First-principles data

Crystal; Space group; Theory; Remark; Result; measured
NiGaSbS4; Pm, monoclinic; r²SCAN+rVV10; -; "largest atomic moment 1.41 μB; magnetisation 0.00 T; lead of parallel spins over the best other order -22 meV per magnetic atom"; -
Fe2Co; P4/mmm, tetragonal; DFT-r2SCAN; -; "largest atomic moment 3.04 μB; magnetisation 2.49 T; size of the spin polarisation at Fermi level 30 %; lead of parallel spins over the best other order 253 meV per magnetic atom"; Fe2Co (phase not stated): saturation magnetisation = 2.43 T (298 K, saturation induction, approximate composition)
Co5Pd3; P4/mmm; DFT-r2SCAN; the magnetic order is undecided; "largest atomic moment 2.29 μB; magnetisation 1.23 T"; -
Ti5NiN; C2/m; DFT-r2SCAN; the magnetic order is undecided; "largest atomic moment 0.41 μB; magnetisation 0.04 T; size of the spin polarisation at Fermi level 3 %"; -
L21 Co2CrGa; -; DFT-r2SCAN; -; "largest atomic moment 1.65 μB; magnetisation 0.79 T; size of the spin polarisation at Fermi level 66 %; lead of parallel spins over the best other order 5 meV per magnetic atom"; saturation moment per atom = 0.752 μB (spontaneous moment from magnetization)
CdTi2Se4; Fd-3m, cubic; DFT-r2SCAN; -; "largest atomic moment 0.87 μB; magnetisation 0.14 T; size of the spin polarisation at Fermi level 100 %; lead of parallel spins over the best other order 14 meV per magnetic atom"; -
NaCr3Se5; Cmcm; DFT-r2SCAN; -; "largest atomic moment 3.09 μB; magnetisation 0.57 T; size of the spin polarisation at Fermi level 100 %; lead of parallel spins over the best other order 31 meV per magnetic atom"; -
Y2Cu2O5; P42/m, tetragonal; r²SCAN+U; -; "largest atomic moment 0.60 μB; magnetisation 0.00 T; lead of parallel spins over the best other order -27.9 meV per magnetic atom"; -
Eu2Y2Se5; P21/c, monoclinic; DFT-r2SCAN; the magnetic order is undecided; "largest atomic moment 6.84 μB; magnetisation 0.61 T; size of the spin polarisation at Fermi level 99 %; lead of parallel spins over the best other order 1 meV per magnetic atom"; -
CsKCoH3; Pnnm, orthorhombic; DFT-r2SCAN; the magnetic order is undecided; "largest atomic moment 1.16 μB; magnetisation 0.09 T; size of the spin polarisation at Fermi level 33 %; lead of parallel spins over the best other order 0.4 meV per magnetic atom"; -
Cu2NiWS5; P-3m1; r²SCAN+rVV10; the magnetic order is undecided; "largest atomic moment 0.87 μB; magnetisation 0.04 T; size of the spin polarisation at Fermi level 36 %; lead of parallel spins over the best other order 0.0 meV per magnetic atom"; -
Cu2FeRh3O7; R3m, rhombohedral; r²SCAN+U; -; "largest atomic moment 3.67 μB; lead of parallel spins over the best other order -309 meV per magnetic atom"; -
CoAu2Mo2Te5; P21/m, monoclinic; r²SCAN+rVV10; -; "largest atomic moment 2.13 μB; lead of parallel spins over the best other order 71 meV per magnetic atom"; -
BaSr2Mn4Cd2As4; I4/mmm, tetragonal; DFT-r2SCAN; -; "largest atomic moment 3.89 μB; magnetisation 0.00 T; size of the spin polarisation at Fermi level 0.00 %; lead of parallel spins over the best other order -379 meV per magnetic atom"; -
Co7Si; Im-3m; DFT-r2SCAN; -; "largest atomic moment 2.09 μB; magnetisation 1.71 T; size of the spin polarisation at Fermi level 57 %; lead of parallel spins over the best other order 128 meV per magnetic atom"; -
Y2Co3Ru; R-3m, rhombohedral; DFT-r2SCAN; -; "largest atomic moment 1.68 μB; magnetisation 0.53 T; size of the spin polarisation at Fermi level 34 %; lead of parallel spins over the best other order 40 meV per magnetic atom"; -
Mn4RhAl; Amm2, orthorhombic; DFT-r2SCAN; -; "largest atomic moment 3.76 μB; magnetisation 0.00 T; size of the spin polarisation at Fermi level 0.00 %; lead of parallel spins over the best other order -182 meV per magnetic atom"; -
MnTiIrO6; P42nm, tetragonal; r²SCAN+U; -; "largest atomic moment 2.71 μB; magnetisation 0.25 T; lead of parallel spins over the best other order 37 meV per magnetic atom"; -
Mo2Si2O7; P21/c; r²SCAN+U; -; "largest atomic moment 1.76 μB; magnetisation 0.00 T; lead of parallel spins over the best other order -4 meV per magnetic atom"; -
V2WO7; P21, monoclinic; r²SCAN+U+rVV10; the magnetic order is undecided; largest atomic moment 0.92 μB; -
NiSnSb2S6; P21/c, monoclinic; r²SCAN+rVV10; -; "largest atomic moment 1.37 μB; magnetisation 0.00 T; lead of parallel spins over the best other order -13 meV per magnetic atom"; -
BaCo2O3; Fdd2, orthorhombic; r²SCANh; -; "largest atomic moment 2.37 μB; magnetisation 0.00 T; lead of parallel spins over the best other order -63 meV per magnetic atom"; -
TbMn4Fe8; Fmm2, orthorhombic; DFT-r2SCAN; 4f moments left out; "largest atomic moment 3.61 μB; magnetisation 1.25 T; size of the spin polarisation at Fermi level 30 %; lead of parallel spins over the best other order -85 meV per magnetic atom"; -
NbMn2Ga5; P4/mmm; DFT-r2SCAN; -; "largest atomic moment 3.36 μB; magnetisation 0.61 T; size of the spin polarisation at Fermi level 65 %; lead of parallel spins over the best other order 6 meV per magnetic atom"; -